{"compound": "hydroxylated (-111) surface of monoclinic ZrO₂ with 4.5 bridging OH groups per nm²", "system": "surface Zr atom (bonded to 6 O, and to Cl of the adsorbate; 1.5 Å below the adsorbate-free surface's top heavy atom; one of 2 alike) beside intact adsorbed AlCl3, coverage 0.75 per nm²", "method": "PBEsol ΔSCF on r2SCAN+rVV10 geometries", "remark": "its lab check passed, but had no case like this; its calibration, in a metal, may not carry over; a bond of the surface opens; less sure for a transition metal in a compound", "BE(Zr 3d5/2) relative to E_vac of the surface prior to adsorption (single-line experimental calibration) [eV]": 185.83}